1. LaSc2Cu6 in P6/mmm: r2SCAN dip position in the reflection spectrum 520 nm, reflectivity at the dip wavelength 40 %
2. Ca2HfPt4Ge3 in P-4m2: r2SCAN dip position in the reflection spectrum 650 nm, reflectivity at the dip wavelength 41 %
3. ordered Hf0.5Ti0.5Rh2Zn in P4/mmm: r2SCAN dip position in the reflection spectrum 520 nm, reflectivity at the dip wavelength 35 %
4. LaSiP in Cmcm: r2SCAN dip position in the reflection spectrum 600 nm, reflectivity at the dip wavelength 32 %
5. MgAuBi in F-43m: r2SCAN+rVV10 dip position in the reflection spectrum 700 nm, reflectivity at the dip wavelength 42 %
6. In2Bi in Immm: r2SCAN+rVV10 dip position in the reflection spectrum 490 nm, reflectivity at the dip wavelength 75 %
7. NdAuSb in P6_3/mmc: r2SCAN dip position in the reflection spectrum 670 nm, reflectivity at the dip wavelength 51 %
8. Ca5YAu6 in Immm: r2SCAN dip position in the reflection spectrum 520 nm, reflectivity at the dip wavelength 31 %
9. ScTi2V in P4/mmm: r2SCAN dip position in the reflection spectrum 520 nm, reflectivity at the dip wavelength 48 %
10. CuSBr in P-3m1: r2SCAN+rVV10 dip position in the reflection spectrum 550 nm, reflectivity at the dip wavelength 5 %
11. Sr2IrN in P4/mmm: r2SCAN+rVV10 dip position in the reflection spectrum 690 nm, reflectivity at the dip wavelength 40 %
12. KYCu2P2 in P-3m1: r2SCAN dip position in the reflection spectrum 460 nm, reflectivity at the dip wavelength 30 %